HSE06@PBE run on monoclinic ordered LiTa₀.₅Nb₀.₅O₃ (C2), ε_biax = -1.5% in the (001) plane finished: computed band gap = 5.56 eV